Calculated properties

With PBEsol, we obtain for ordered ScTe0.5Se0.5 (space group P-6m2) (+4.5% uniaxial strain parallel to [0001]) a volume of 22.2 Å³/atom.